Q: What does HSE06 give for an As dangling bond (backed by one As, one Ga and one In) with added SH near the interface of Al2O3 on As-terminated In0.5Ga0.5As(001) (depth 1.3 Å in In0.5Ga0.5As from interface 2, between its lower As-terminated (001) face and Al2O3) (remark: one site in one model; the site was built around H, so may be tight; a lower structure may be missing; the passivant doesn't stay bonded at the defect; the defect moves or rebonds away from this site; its depth differs with its charge; not checked against measurements)?
A: The binding energy (positive if bound) relative to a free SH radical (charge -1 before and after) is 1.23 eV.

Task: estimate the r2SCAN result for an O atom (bonded to 2 Ga and 1 Zn; 3.01 Å from the defect) (the lower in shift of 2 such) at an O vacancy holding one H (charge +1; as H on metal; the missing O was bonded to 2 Ga and 1 Zn; nearest metals Ga at 1.7 Å, Zn at 3.0 Å, Ga at 3.0 Å, Ga at 3.2 Å and Ga at 3.5 Å) in amorphous oxide of Ga and Zn in the atomic ratio 2:1 (remark: not checked against measurements; a learned potential made the glass; includes a lasting rearrangement of the glass; without the cell's charged background, about 0.2 eV higher per unit of positive charge; with the core hole its sign may differ).
Answer: initial-state O 1s binding-energy shift (relative to its element's mean in the defect-free film) 0.14 eV and initial-state O 1s binding-energy shift (relative to the same atom without the defect) 0.52 eV

Q: What does ωB97M-V//ωB97X-D3(BJ) give for the gas-phase dissociative electron attachment e⁻ + RuH(hfac)(CO)2 → Ru(hfac)(CO)2 + H⁻ (hfac: hexafluoroacetylacetonato) (remark: not checked against measurements)?
A: The thermochemical threshold energy at 0 K is 2.03 eV.

Task: estimate the r2SCAN result for an O atom (bonded to 2 In and 2 Zn; 3.68 Å from the defect) at an O vacancy (charge +2; the missing O was bonded to 1 In, 1 Ga and 1 Zn; nearest metals In at 2.3 Å, Zn at 2.7 Å, Zn at 2.7 Å, Ga at 3.2 Å and Ga at 3.4 Å) in amorphous multicomponent oxide with In, Ga and Zn cations in a mole ratio of 4:2:3 (remark: such values missed their lab check; a learned potential made the glass; includes a lasting rearrangement of the glass; the sign means little, as η is near 1).
Answer: quadrupole coupling C_Q of ¹⁷O 1.65 MHz and field-gradient asymmetry η 0.90

Task: estimate the DD-r2SCAN + one-dimensional multiphonon theory with HSE06 coupling result for the B_Ga–Li_Ga center in gallium(III) nitride (GaN) (spin state with total moment 1 μB for defect charge +1 and 0 μB for defect charge 0, metastable form of the defect at charge 0) (remark: the same atoms are lower as another defect; from an extrapolated curve; such values missed their lab check badly, and real capture can be far faster).
Answer: direct multiphonon capture cross-section at 300 K (hole capture at charge 0) 4.8e-16 cm²

Q: What does HSE06 give for the point defect Mn_i in germanium (Ge) (at the measured lattice, charge +1, spin 2, about C3v symmetry, nucleus: Ge with 4 Ge at 2.43 to 2.51 Å and 1 Mn at 2.59 Å, 2.59 Å from the atom with the most spin, mean of 3 alike)?
A: The net spin on the atom (in its Voronoi cell) is 0.016 electrons, the net s spin on the atom (in its PAW sphere) is -0.002 electrons, the net p spin on the atom (in its PAW sphere) is 0.004 electrons and the net d spin on the atom (in its PAW sphere) is 0.003 electrons.

Task: estimate the PBEsol result for the band of the torsion of OH bonded to Si (one mode per cell) at the reacting site before the step O-HfBr3* + NH3 → O-HfBr2(NH2)* + HBr (earlier: HfBr4 binds at O-H and loses Br as HBr) on hydroxylated (101) face of α-cristobalite SiO2 with 4.9 OH nm⁻² present as single silanols (cell area 1.6 nm²) (remark: not checked against measurements; rough, from few k-points).
Answer: infrared intensity (per cell, summed over both in-plane directions) 97 km/mol

Q: What does rev-vdW-DF2 give for an ordered monolayer of the carboxylic acid C3H6O2 (R-COOH → RCOO* + ½ H2, R = ethyl) on clean Ag(111) single-crystal surface (remark: not checked against measurements; a small difference, which magnifies errors)?
A: The reaction energy per added molecule (on going from 3.97 to 4.63 per nm², negative if favourable) is -0.3 eV and the reaction energy per added molecule (on going from 4.63 to 5.56 per nm², negative if favourable) is -0.5 eV.